DFT results

Task: estimate the HISS result for a Ni interstitial defect (Ni_i) in corundum (Al2O3) (net spin 2 μB at charge +2 and 1 μB at charge +1) (remark: such values missed their lab check).
Answer: structural relaxation energy of the q = +2 state from the atomic positions of the q = +1 state 1.61 eV, Huang–Rhys factor on the q = +2 potential energy surface, starting from the q = +1 structure 20, effective phonon energy at charge +2, +2/+1 configuration coordinate 72 meV, structural relaxation energy of the q = +1 state from the atomic positions of the q = +2 state 1.61 eV, Huang–Rhys factor on the q = +1 potential energy surface, starting from the q = +2 structure 21 and effective phonon energy at charge +1, +2/+1 configuration coordinate 71 meV

Q: What does HSE give for a substitutional Tc atom (Tc_Si) in diamond cubic Si (Fd-3m, no. 227) (net spin 2 μB at charge +1 and 1 μB at charge 0) (remark: such values missed their lab check)?
A: The structural relaxation energy of the q = +1 state from the atomic positions of the q = 0 state is 0.07 eV, the Huang–Rhys factor on the q = +1 potential energy surface, starting from the q = 0 structure is 2.1, the effective phonon energy at charge +1, +1/0 configuration coordinate is 35 meV, the structural relaxation energy of the q = 0 state from the atomic positions of the q = +1 state is 0.08 eV, the Huang–Rhys factor on the q = 0 potential energy surface, starting from the q = +1 structure is 2.2 and the effective phonon energy at charge 0, +1/0 configuration coordinate is 37 meV.

Q: What does HISS give for a Li dopant on a Ga site paired with a F interstitial defect (Li_Ga–F_i) in wurtzite GaN (P63mc, no. 186) (net spin 0 μB at charge +1 and 1 μB at charge 0) (remark: the same atoms are lower as another defect; the spin is unsure; may be a broken-symmetry spin state; such values missed their lab check)?
A: The structural relaxation energy of the q = +1 state from the atomic positions of the q = 0 state is 0.89 eV, the Huang–Rhys factor on the q = +1 potential energy surface, starting from the q = 0 structure is 26, the effective phonon energy at charge +1, +1/0 configuration coordinate is 30 meV, the structural relaxation energy of the q = 0 state from the atomic positions of the q = +1 state is 0.98 eV, the Huang–Rhys factor on the q = 0 potential energy surface, starting from the q = +1 structure is 26 and the effective phonon energy at charge 0, +1/0 configuration coordinate is 34 meV.

Task: estimate the DD-r²SCAN result for a substitutional Ag atom (Ag_C) in C (Fd-3m, no. 227) (net spin 1 μB at charge +2 and 2 μB at charge +1) (remark: the spin is unsure; such values missed their lab check).
Answer: structural relaxation energy of the q = +2 state from the atomic positions of the q = +1 state 0.18 eV, Huang–Rhys factor on the q = +2 potential energy surface, starting from the q = +1 structure 5.4, effective phonon energy at charge +2, +2/+1 configuration coordinate 33 meV, structural relaxation energy of the q = +1 state from the atomic positions of the q = +2 state 0.18 eV, Huang–Rhys factor on the q = +1 potential energy surface, starting from the q = +2 structure 5.5 and effective phonon energy at charge +1, +2/+1 configuration coordinate 34 meV

Q: What does HISS give for an Au dopant on a Ga site (Au_Ga) in monoclinic Ga2O3 (on the Ga site with 6 O neighbours at a mean 2.00 Å, net spin 0 μB at charge +2 and 1 μB at charge +1) (remark: such values missed their lab check)?
A: The structural relaxation energy of the q = +2 state from the atomic positions of the q = +1 state is 1.45 eV, the Huang–Rhys factor on the q = +2 potential energy surface, starting from the q = +1 structure is 26, the effective phonon energy at charge +2, +2/+1 configuration coordinate is 51 meV, the structural relaxation energy of the q = +1 state from the atomic positions of the q = +2 state is 1.45 eV, the Huang–Rhys factor on the q = +1 potential energy surface, starting from the q = +2 structure is 32 and the effective phonon energy at charge +1, +2/+1 configuration coordinate is 41 meV.

Q: What does DD-r²SCAN give for an Ag dopant on a Si site (Ag_Si) in 3C-CSi (net spin 2 μB at charge +1 and 3 μB at charge 0) (remark: such values missed their lab check)?
A: The structural relaxation energy of the q = +1 state from the atomic positions of the q = 0 state is 0.20 eV, the Huang–Rhys factor on the q = +1 potential energy surface, starting from the q = 0 structure is 2.8, the effective phonon energy at charge +1, +1/0 configuration coordinate is 55 meV, the structural relaxation energy of the q = 0 state from the atomic positions of the q = +1 state is 0.21 eV, the Huang–Rhys factor on the q = 0 potential energy surface, starting from the q = +1 structure is 2.8 and the effective phonon energy at charge 0, +1/0 configuration coordinate is 58 meV.

Task: estimate the HSE result for Ca on Hf's site next to interstitial F in monoclinic HfO2 (P21/c) (net spin 0 μB at charge -1 and 1 μB at charge -2) (remark: the same atoms are lower as another defect; a lower electronic state was found; it has rearranged away from the named sites; one charge is never the lowest (negative U); from an extrapolated curve; such values missed their lab check).
Answer: structural relaxation energy of the q = -2 state from the atomic positions of the q = -1 state 4.27 eV and Huang–Rhys factor on the q = -2 potential energy surface, starting from the q = -1 structure 120

Q: What does DD-r²SCAN give for B on Si's site next to P on Si's site in alpha-quartz SiO2 (P3221) (net spin 0 μB at charge 0 and 1 μB at charge -1, in a metastable form at charge 0) (remark: one charge is never the lowest (negative U); such values missed their lab check)?
A: The structural relaxation energy of the q = 0 state from the atomic positions of the q = -1 state is 4.00 eV, the Huang–Rhys factor on the q = 0 potential energy surface, starting from the q = -1 structure is 90, the effective phonon energy at charge 0, 0/-1 configuration coordinate is 42 meV, the effective phonon energy at charge -1, 0/-1 configuration coordinate is 45 meV and the emission FWHM at 0 K for hole capture in charge state -1 is 0.89 eV.

Q: What does HSE give for a Re dopant on a Mg site (Re_Mg) in B1 MgO (net spin 1 μB at charge 0 and 0 μB at charge -1) (remark: such values missed their lab check)?
A: The structural relaxation energy of the q = 0 state from the atomic positions of the q = -1 state is 1.18 eV, the Huang–Rhys factor on the q = 0 potential energy surface, starting from the q = -1 structure is 15, the effective phonon energy at charge 0, 0/-1 configuration coordinate is 73 meV, the structural relaxation energy of the q = -1 state from the atomic positions of the q = 0 state is 1.20 eV, the Huang–Rhys factor on the q = -1 potential energy surface, starting from the q = 0 structure is 16 and the effective phonon energy at charge -1, 0/-1 configuration coordinate is 71 meV.

Task: estimate the DD-r²SCAN result for a Ta interstitial defect (Ta_i) in beta-N4Si3 (net spin 1 μB at charge 0 and 0 μB at charge -1, in a metastable form at charge -1) (remark: one charge is never the lowest (negative U); such values missed their lab check).
Answer: structural relaxation energy of the q = 0 state from the atomic positions of the q = -1 state 0.50 eV, Huang–Rhys factor on the q = 0 potential energy surface, starting from the q = -1 structure 6.0, effective phonon energy at charge 0, 0/-1 configuration coordinate 67 meV, structural relaxation energy of the q = -1 state from the atomic positions of the q = 0 state 0.47 eV, Huang–Rhys factor on the q = -1 potential energy surface, starting from the q = 0 structure 5.7 and effective phonon energy at charge -1, 0/-1 configuration coordinate 64 meV

Task: estimate the HSE result for a vanadium dopant on an Y site in cubic O3Y2 (on the Y site with 6 O neighbours at a mean 2.28 Å, net spin 2 μB at charge 0 and 3 μB at charge -1) (remark: such values missed their lab check).
Answer: structural relaxation energy of the q = 0 state from the atomic positions of the q = -1 state 1.30 eV, Huang–Rhys factor on the q = 0 potential energy surface, starting from the q = -1 structure 23, effective phonon energy at charge 0, 0/-1 configuration coordinate 54 meV, structural relaxation energy of the q = -1 state from the atomic positions of the q = 0 state 1.26 eV, Huang–Rhys factor on the q = -1 potential energy surface, starting from the q = 0 structure 24 and effective phonon energy at charge -1, 0/-1 configuration coordinate 48 meV

Task: estimate the DD-r²SCAN result for S on Ge's site next to Sn on Ge's site in diamond-cubic Ge (Fd-3m) (net spin 1 μB at charge +1 and 0 μB at charge 0) (remark: it has rearranged away from the named sites; such values missed their lab check).
Answer: structural relaxation energy of the q = 0 state from the atomic positions of the q = +1 state 0.06 eV